First-principles data

TPSS gives 3C-SiC (remark: doubtful: it includes the strain energy of another functional's geometry) an energy relative to the P3m1 structure of -588.4 meV/atom.